Simulation summary

compound; space group; case; measured; method; remark; result
β-Ga2O3; -; -; smallest direct gap 4.9 eV (β, ARPES); PBEsol+D3(BJ); -; computed minimum direct band gap 2.236 eV
Ga3Al2BP6; P3m1; on the lattice of Ga3Al2BAs6; -; GW (G₀W₀@r²SCAN); -; computed E_g 1.3 eV
Pd2PtSn; P4/mmm, no. 123; -; -; rVV10; -; softest optical mode frequency at q = 0 (negative if unstable) 91.66 1/cm
α-ThSi2-type LaGe2; -; -; -; r2SCAN; -; softest optical mode frequency at q = 0 (negative if unstable) 59.57 1/cm
Na2Li2Cl3Br; P4/mmm; -; -; r²SCAN+D3(BJ); -; "harmonic mean of the directional hole effective masses 1.207 m_e; highest Γ-point phonon frequency of the simulation cell 248.1 1/cm"
Co4ZrTaSi4; Cmmm, no. 65; -1.6% equibiaxial strain in (001); -; PET-MAD-S 1.6 (machine-learned potential); -; softest optical mode frequency at q = 0 (negative if unstable) 75.00 1/cm
Mg2HfTiO6; R3, no. 146; ε_[0001] = -1.5%, uniaxial; -; r2SCAN; -; static relative permittivity 21
Zr2InC; R3m, no. 160; -; -; PBEsol; -; formation energy from the elements -0.8 eV atom⁻¹
Cd2OSe; P3m1, no. 156; under 1 GPa pressure; -; rev-vdW-DF2; -; computed E_g 0.0 eV
Cs2TiSe3; Cmcm, no. 63; -; -; LDA; doubtful: it includes the strain energy of another functional's geometry; formation energy from the elements -1.3 eV atom⁻¹
MgZn7S4Se4; P3m1, no. 156; -; -; MN12-SX; -; computed E_g 2.5 eV
CaPdF6; Fm-3m; -; -; PBEsol; -; "softest optical mode frequency at q = 0 (negative if unstable) -49.59 1/cm; average electronic part of the relative permittivity 2.357; zero-frequency electronic refractive index (directional average) 1.535; birefringence (n_e − n_o) 0.000"
BaAgO4; P-1; -; -; LDA+U; -; atomic volume 15 Å³/atom
AlPS2Te2; P1, no. 1; -; -; PBEsol; -; K_0 20 GPa
Ni5SiAs; P4/mmm; +1% uniaxial strain along [001], other dimensions held; -; LDA; -; electronic DOS in a window of about ±0.2 eV centered on the Fermi energy 0.569 states/eV per atom
ZrTiSe4Br4; C2; -; -; r²SCAN+D3(BJ); -; formation energy from the elements -1.3 eV atom⁻¹
ordered Ge0.75Sn0.25Te; R-3m, no. 166; -; -; r²SCAN+rVV10; doubtful: it includes the strain energy of another functional's geometry; formation energy from the elements -0.1 eV atom⁻¹
V2Re; P-3m1, no. 164; -; -; LDA; -; atomic volume 13 Å³/atom
CsNa2SbSe4; I-42m, no. 121; -; -; PET-OMat-S (machine-learned potential); -; "VRH shear modulus G 5.86 GPa; Young's modulus E in the Hill approximation 15.65 GPa; elastic tensor component C11 32.54 GPa; elastic tensor component C12 15.66 GPa; elastic tensor component C13 10.01 GPa; elastic tensor component C33 16.76 GPa"
Pb5SSe2Te2; R3m; -; -; PBEsol; -; effective mass of electrons 0.12 m_e
LiAuAt2; P3m1; -; -; HSE06; -; computed E_g 0.8 eV
MgCd2Hg2Se5; I-4m2, no. 119; ε_[110] = -3.6%, uniaxial; -; r2SCAN; without LO-TO splitting; highest-frequency Γ mode without LO–TO splitting 300 1/cm
BeCd3TeS3; R3m, no. 160; -; -; r2SCAN; -; effective mass of electrons 0.19 m_e
Hf4Mn; I4/m, no. 87; at the lattice parameters of Ta4Mn; -; LDA; -; electronic DOS in a window of about ±0.2 eV centered on the Fermi energy 0.934 states/eV per atom